Calculated properties

Task: estimate the PET-OMAD-S (machine-learned potential) result for Sc$_{4}$AlN$_{5}$ [#12] (remark: without LO-TO splitting).
Answer: highest phonon wavenumber at q = 0 (without LO–TO splitting) 663 1/cm

Q: What does MACE-MPA-0 (machine-learned potential) give for CrFeB$_{8}$ [#10] (remark: without LO-TO splitting)?
A: The highest phonon wavenumber at q = 0 (without LO–TO splitting) is 839 1/cm.

Q: What does EAM (force field) give for PdNi$_{2}$ [#15] (remark: without LO-TO splitting)?
A: The highest phonon wavenumber at q = 0 (without LO–TO splitting) is 268 1/cm.

Task: estimate the SevenNet-l3i5 (machine-learned potential) result for Ga3Al2P4As [R3m] (remark: without LO-TO splitting).
Answer: highest phonon wavenumber at q = 0 (without LO–TO splitting) 409 1/cm

Task: estimate the PET-OMat-S (machine-learned potential) result for IrNiSi$_{2}$ [#26] (remark: without LO-TO splitting).
Answer: highest phonon wavenumber at q = 0 (without LO–TO splitting) 418 1/cm

Task: estimate the GGA-PBE result for Ni$_{2}$PAsS$_{2}$ [#4] (remark: without LO-TO splitting).
Answer: highest phonon wavenumber at q = 0 (without LO–TO splitting) 386 1/cm

Task: estimate the PBE+D3(BJ) result for Ti$_{2}$N$_{2}$ClBr [#25] (remark: without LO-TO splitting).
Answer: highest phonon wavenumber at q = 0 (without LO–TO splitting) 647 1/cm

Task: estimate the GGA-PBEsol result for MnCoAlSi [F-43m] (remark: without LO-TO splitting).
Answer: highest phonon wavenumber at q = 0 (without LO–TO splitting) 381 1/cm

Task: estimate the PBE+D3(BJ) result for WMoTe4 [Cm] (remark: without LO-TO splitting).
Answer: highest phonon wavenumber at q = 0 (without LO–TO splitting) 278 1/cm

Q: What does GGA-PBEsol give for zinc metastannate [#12] (remark: without LO-TO splitting)?
A: The highest phonon wavenumber at q = 0 (without LO–TO splitting) is 663 1/cm.

Q: What does PET-OMAD-S (machine-learned potential) give for Ta$_{3}$Ge$_{5}$Si [#5] (remark: without LO-TO splitting)?
A: The highest phonon wavenumber at q = 0 (without LO–TO splitting) is 350 1/cm.

Q: What does MACE-MPA-0+D3(BJ) (machine-learned potential) give for Zr$_{2}$SSe$_{3}$ [#8] (remark: without LO-TO splitting)?
A: The highest phonon wavenumber at q = 0 (without LO–TO splitting) is 294 1/cm.